TaSiC₂ (R3m, #160), neutral Li interstitial defect, 28-atom cell, from the pure elements
functional: PET-OMat-S (machine-learned potential)
defect formation energy: 0.0 eV

ordered Hf₁.₅Zr₁.₅N₂O₃ (Cm, #8), neutral O-site vacancy (site 2 of 6), 32-atom cell, from the pure elements
functional: PBE
defect formation energy: 6.4 eV